Au2Ag3In2 [C2/m, #12]; LDA; electronic density of states near the Fermi level (within about 0.4 eV) 0.270 states/eV per atom
Cr3Si-type Nb3Pt, Ru substituting for Nb (RuNb), 1 in 24; r²SCAN+SOC; electronic density of states near the Fermi level (within about 0.4 eV) 0.985 states/eV per atom
Pt2AgGa [P4/mmm, #123], Al substituting for Ga (AlGa), 1 in 8; HSE06; electronic density of states near the Fermi level (within about 0.4 eV) 0.204 states/eV per atom
tetragonal lanthanum vanadate, Cu substituting for vanadium (Cu_V), 1 in 6; HSE06; cell length a 7.482 Å; unit-cell edge length c 6.525 Å; average bond length at the dopant site (4 nearest neighbors) 1.776 Å; per-atom volume change ΔV/V0 0.671 %
Pd3Bi2S2 [I213, #199], Sn substituting for Bi (SnBi), 1 in 8; PBEsol; substitution energy -0.26 eV
CrTe2I [C2/m]; r²SCANh; calculated max. energy gap near EF 0.692 eV; calculated HOMO-LUMO energy gap ΔEHL 0.692 eV; largest atomic spin magnetic moment 3.393 μ_B
ScGa2AlN4 [Amm2, #38]; r²SCAN; cell length a 3.225 Å; unit-cell edge length b 6.513 Å; unit-cell edge length c 9.062 Å
BaMgAuSiGe [C2221, #20]; r²SCAN; electronic density of states near the Fermi level (within about 0.4 eV) 0.272 states/eV per atom; energy of mixing ΔE_mix (reference states: BaMgAuSi2 and BaMgAuGe2, both in space group I-4m2) -4.356 meV/atom